Calculated properties

| Compound | Symmetry | Theory | vL (polycrystal) [km s⁻¹] | Shear-wave speed in the polycrystal [km s⁻¹] | Debye characteristic temperature from elastic data [K] |
|---|---|---|---|---|---|
| TiBe | Pm-3m | r2SCAN, from the elastic constants | 8.00 | 4.69 | 654 |
| KAsH2 | C2, No. 5 | r2SCAN, from the elastic constants | 3.11 | 1.82 | 213 |
| Al2UO6 | P-31m, No. 162 | r2SCAN, from the elastic constants | 7.33 | 3.96 | 598 |
| Nb5B3C | Cmcm, No. 63 | r2SCAN, from the elastic constants | 7.63 | 4.31 | 614 |
| Be3Al3C3N | R3m, No. 160 | r2SCAN, from the elastic constants | 11.64 | 7.21 | 1127 |
| CsIn(CO3)2 | R-3c, No. 167 | r2SCAN, from the elastic constants | 4.40 | 2.24 | 293 |
| NaSbO3 | Fd-3m | r2SCAN, from the elastic constants | 7.09 | 4.18 | 578 |
| Eu3MgSi2O8 | C2/c | r2SCAN, from the elastic constants | 5.62 | 3.16 | 445 |